DFT results

| crystal | space group | system | functional | remark | result |
|---|---|---|---|---|---|
| [Fe(C$_{2}$H$_{8}$NO)$_{2}$(OH)$_{2}$(H$_{2}$O)$_{2}$]³⁺ in aqueous solution | - | octahedral, sextet, ligand bound by 2 alcohol OH, protonated at amine N ×2 and coordinated alcohol O ×2; ligand, in any protonation state: ethanolamine | ωB97M-V/SMD//B3LYP-D4 with no outer waters | - | orbital energy of the HOMO -10.644 eV; E$_{LUMO}$ (possibly a diffuse state) -1.110 eV; solvation energy from a continuum solvent model -1608.9 kJ mol⁻¹; μ about the COM 5.50 D |
| pristine Mo(110) | - | reaction Ru(tmm)(CO)3 → Ru(tmm)(CO)2* + CO* (Ru(tmm)(CO)3 = tricarbonyl(trimethylenemethane)ruthenium) at a full inhibitor layer of trimethoxy(propyl)silane (bound by Si(nPr)(OMe)3 → SiC5H13O2* + CH2O* + ½ H2; 2.0 per nm²), 1.54 nm² cell, gas at 10 Pa | transition-state theory on rev-vdW-DF2//r2SCAN+rVV10 | not checked against measurements; from a constrained structure, not a true saddle; the inhibitors move aside, over an unknown barrier; the product can fall back, so it assumes a further step that takes 1 s; the top may be a constrained point on the way into the layer; with estimated vibrations | log10 of the site-normalised net rate (s⁻¹) at 150 °C, parallel reactions not considered -8.7; log10 of the site-normalised net rate (s⁻¹) at 250 °C, parallel reactions not considered -9.0; log10 of the site-normalised net rate (s⁻¹) at 350 °C, parallel reactions not considered -10.0 |
| an isolated pair of neutral Mo and Sb atoms | - | lowest electronic state found, relative to the separate atoms | scalar-relativistic r2SCAN | not checked against measurements | potential energy of interaction with the atoms 1.4 Å apart 50.36 eV; potential energy of interaction with the atoms 1.5 Å apart 33.43 eV; potential energy of interaction with the atoms 1.6 Å apart 21.93 eV; potential energy of interaction with the atoms 1.8 Å apart 7.796 eV; potential energy of interaction with the atoms 2 Å apart 1.512 eV; potential energy of interaction with the atoms 2.2 Å apart -1.036 eV |
| gaseous Ta(NH2)2⁺ | - | triplet, cation of: diamidotantalum | r2SCAN-D4//ωB97X-D3(BJ) | the singlet is spin-contaminated, so the true gap may differ much; a ground state's spin is unsure | electronic energy of the singlet state with respect to the triplet state 0.09 eV |
| single gas-phase pair of neutral Sr and Mo atoms | - | lowest electronic state found, positive if the Mo end is positive | scalar-relativistic r2SCAN | - | net electric dipole at a pair distance of 0.8 Å -0.69 D; net electric dipole at a pair distance of 0.9 Å 0.08 D; net electric dipole at a pair distance of 1 Å -0.20 D; net electric dipole at a pair distance of 1.1 Å -0.08 D; net electric dipole at a pair distance of 1.2 Å 0.05 D; net electric dipole at a pair distance of 1.3 Å 0.08 D |
| appearance of Cl⁺ from gaseous COCl$_{2}$ under electron impact (co-products: ClCO + 2 e⁻) | - | - | CCSD(T)//ωB97X-D3(BJ) | not checked against measurements | thermodynamic threshold (T = 0 K) 16.12 eV |
| otherwise Cl-terminated Si(001)-2×1 | - | band of the symmetric As-Cl stretch of Cl bonded to As (one mode per cell) at the reacting site after the step AsCl3(g) → AsCl2* + Cl* (at the two atoms of one dimer (bare Si and bare Si)), 2.4 nm² cell | r2SCAN+rVV10 | not checked against measurements; this method's intensities are noisy on Si and Ge, and weak ones by twofold or more; the product may have lower forms | IR intensity per cell with the field normal to the surface 12 km/mol |
| the reaction AlH3F* → AlH3* + F* on Al-terminated Al3Ta(110) | - | - | r2SCAN+rVV10//rev-vdW-DF2 | the same calculation in rev-vdW-DF2 missed its lab check; only an estimate, as no saddle converged | activation energy (E$_{a}$) relative to the adsorbed reactant state 0.27 eV |
| Ir(111), with a quarter layer of O in fcc hollows (2×2) | - | surface Ir atom (bonded to O and 9 Ir, and to O of the adsorbate; 1.2 Å below the adsorbate-free surface's top heavy atom; one of 3 alike) beside reacted N2O (split into N2 (on Ir) and O (on Ir)), coverage 0.98 per nm² | RPBE ΔSCF on r2SCAN+rVV10 geometries | other products may be lower | Ir 4f7/2 XPS peak position on a Fermi-referenced binding-energy scale calibrated with one measured line 61.06 eV; Ir 4f7/2 binding energy shift relative to the substrate peak 0.26 eV |
| α-quartz SiO$_{2}$ | - | C$_\text{O}$–Ge$_\text{Si}$ center, charge -2, C1 symmetry, local vibrational mode: the only one, in a phonon gap | r2SCAN meta-GGA | its lab check passed, but had no case like this | harmonic frequency 981 1/cm |
| dissociation of adsorbed SiH$_{3}$OC(CF$_{3}$)(CHC(CF$_{3}$)(O)) into adsorbed SiH$_{2}$OC(CF$_{3}$)(CHC(CF$_{3}$)(O)) and an adsorbed H atom on the (111) surface of Cu | - | - | optB88-vdW//rev-vdW-DF2 | not checked against measurements | reaction energy with each species adsorbed separately -0.26 eV |
| Y$_{5}$Ge$_{3}$ | P6$_{3}$/mcm, no. 193 | r2SCAN structure | HSE06 hybrid DFT | - | ρ₀λ product along a (constant mean free path approximation) 52.0 ×10⁻¹⁶ Ω m²; c-axis ρ₀λ figure of merit in the constant-mean-free-path approximation 32.7 ×10⁻¹⁶ Ω m²; constant-mean-free-path ρλ (harmonic mean over the three principal axes) 43.4 ×10⁻¹⁶ Ω m² |
| dissociative electron capture by FeBr yielding Fe⁻ + Br in the gas phase | - | - | PBE0-D3(BJ)//ωB97X-D3(BJ) | not checked against measurements; includes a large, rough spin-orbit shift; a ground state's spin is unsure | thermodynamic threshold (T = 0 K) 2.87 eV |
| tetragonal perovskite TiBaO$_{3}$ | - | Sb$_\text{Ti}$ defect, with the pure elements as reservoirs | rev-vdW-DF2 with HSE06 band edges | the perfect host is probably unstable at 0 K; not checked against measurements | E$_{form}$ (E$_{F}$ at midgap) 5.06 eV; stable charge state q at midgap E$_{F}$ 1 e |
| CHNH$_{2}$(ads) → NH$_{2}$(ads) + CH(ads) on NbSi$_{2}$(10$\bar{1}$2) with Si termination | - | - | harmonic transition-state theory on r2SCAN+rVV10//rev-vdW-DF2 | the same calculation in rev-vdW-DF2 missed its lab check on barriers; the surface itself rearranges | log₁₀ of the forward rate constant k$_{f}$ (s⁻¹) at 200 °C 3.8; log₁₀ of the forward rate constant k$_{f}$ (s⁻¹) at 300 °C 5.5; log₁₀ of the forward rate constant k$_{f}$ (s⁻¹) at 400 °C 6.7 |
| regular Al–O bond near the a-Al$_{2}$O$_{3}$/bixbyite In$_{2}$O$_{3}$(001) interface | - | 2.0 Å into the amorphous Al2O3 from interface 2, total charge 0, reaction: Al-O + H2 → Al-H + H-O | r2SCAN+rVV10 | one path at one site in one model; may include a change elsewhere in the stack; an end point may not be fully relaxed; not checked against measurements | reverse barrier 0.56 eV |
| reaction Ni(dmap)* → Ni(CH3N(CH3)CH2C(CH3)O)* + H* on Ni-terminated δ-Ni2Si(100) (axes b < a < c) | - | dmap: 1-dimethylamino-2-propoxide | harmonic transition-state theory on r2SCAN+rVV10//rev-vdW-DF2 | the same calculation in rev-vdW-DF2 missed its lab check on barriers | log₁₀ of the forward rate constant k$_{f}$ (s⁻¹) at 200 °C 6.8; log₁₀ of the forward rate constant k$_{f}$ (s⁻¹) at 300 °C 8.1; log₁₀ of the forward rate constant k$_{f}$ (s⁻¹) at 400 °C 8.9; base-10 logarithm of the per-site reverse rate constant in s⁻¹ at 300 °C and unit coverages 8.5 |
| rutile GeO$_{2}$ | - | Ta$_\text{i}$ defect | r2SCAN meta-GGA | - | shortest Ta–O bond length, q = +5 1.82 Å; shortest Ta–O bond length, q = +3 1.87 Å; shortest Ta–O bond length, q = +1 1.89 Å |
| bare ($\bar{1}$11) surface of monoclinic ZrO$_{2}$ | - | C atom (bonded to 2 H, C and S) of intact adsorbed EtSH, coverage 0.75 per nm² | PBEsol ΔSCF on r2SCAN+rVV10 geometries | not checked against measurements | core-level C 1s binding-energy shift (relative to C bonded to 2 H, C and S in gaseous EtSH) -0.75 eV |
| F at the Mo(110)/TaN(0001) coincidence interface with N-terminated WC-type TaN | - | most stable site, one solute atom per 1.05 nm², matched at 15:14 surface cells, rotated by 0.4°, TaN strained by 1.4% and -0.7% | r2SCAN meta-GGA | an idealized interface, with no sites tried inside the TaN | minimum F-Mo distance from the solute 2.04 Å; minimum F-N distance from the solute 2.47 Å; Bader charge on the F solute atom -0.78 e; Voronoi volume of the F solute 11.2 Å^3 |
| monoclinic P21/c ZrO$_{2}$ with 6.25% cation-site Nd doping and 1.56% of O sites vacant for charge compensation | - | stress-free, one quasi-random Zr30Nd2O63 cell | DFT-LDA | not checked against measurements | average ion-clamped dielectric constant ε$_{∞}$ 5.25 |
| an O vacancy near the interface of nitrided SiO2 on the polar faces of 4H-SiC | - | 3.0 Å into the amorphous SiO2 from interface 1, the Si face, (0001), of 4H-SiC against nitrided SiO2, at a site bonded to 2 Si | r2SCAN meta-GGA | one site in one model; a lower state of another sort isn't counted; the same calculation in HSE06 missed its lab check | ε(+2/0) − E$_{VBM}$, 4H-SiC 0.46 eV |
| F overlayer of adatoms on Al-terminated RuAl(100) | - | 1.07 nm² cell | rev-vdW-DF2 | - | work function at an adsorbate density of 0.9 nm⁻² 3.94 eV; average Bader charge per adsorbate at a coverage of 0.9 nm⁻² -0.92 e; work function at an adsorbate density of 5.6 nm⁻² 5.38 eV; average Bader charge per adsorbate at a coverage of 5.6 nm⁻² -0.93 e; work function at an adsorbate density of 9.3 nm⁻² 6.53 eV; average Bader charge per adsorbate at a coverage of 9.3 nm⁻² -0.90 e |
| Y-substituted rutile TiO$_{2}$ with interstitial lithium (8-f.u. supercell, 1 Y_Ti, 1 Li_i) | - | lowest arrangement found, stress-free, space group P1, the ideal rutile cell's axes a ≤ b | DFT (PBEsol) | the same calculation in PBEsol on the r2SCAN+rVV10 structure missed its lab check | optical dielectric constant ε$_{opt}$ (E ∥ a) 5.51; relative permittivity at optical frequencies for E ∥ b 5.71; c-axis electronic dielectric constant 6.81 |